Simulation summary

* monoclinic Ta₃HfMn₂Sb₂ (Pm): DFT (PBE) mean interatomic distance between manganese and its 2 nearest neighbouring atoms 2.578 Å, mean interatomic distance between hafnium and its 2 nearest neighbouring atoms 2.568 Å